Q: What does r²SCAN+U give for MgCoBO4 [Pnma, no. 62]?
A: The mh* (∥ b) is 4.2 m_0, the hole effective mass along c is 7.5 m_0 and the hole eff. mass (a direction) is 9.5 m_0.

Task: estimate the r²SCAN+rVV10 result for PdGeO4 [C2/m, no. 12].
Answer: mh at 5° to the (001) plane normal 1.3 m_0, m* of holes at 5° from the a-axis 3.3 m_0 and mh* (∥ b) 4.8 m_0

Q: What does r2SCAN meta-GGA give for Ag8Se2S [Cm, no. 8]?
A: The m* of holes at 8° from the a-axis is 0.26 m_0, the mh at 8° to the (001) plane normal is 2.9 m_0 and the mh* (∥ b) is 7.0 m_0.

Q: What does r²SCAN+rVV10 give for K4Y3UTe8 [R-3m]?
A: The hole effective mass in the ab plane is 6.4 m_0.

Q: What does r2SCAN meta-GGA give for RuPSe [P21/c]?
A: The m* of holes at 7° from the a-axis is 0.31 m_0, the mh* (∥ b) is 1.2 m_0 and the mh at 7° to the (001) plane normal is 2.0 m_0.

Task: estimate the r2SCAN meta-GGA result for Y4Ti3GeO14 [R-3m, no. 166].
Answer: hole effective mass in the ab plane 1.1 m_0 and hole effective mass along c 2.1 m_0

Task: estimate the r²SCAN+rVV10 result for InGaHfCl6 [P312, no. 149].
Answer: hole effective mass in the ab plane 1.1 m_0 and hole effective mass along c 8.4 m_0

Q: What does r2SCAN meta-GGA give for KEu(SO4)2 [P-1]?
A: The effective hole mass along a direction 6 degrees from the crystallographic b axis is 6.5 m_0 and the effective mass of holes in a direction inclined at 8° to [10−1] is 34 m_0.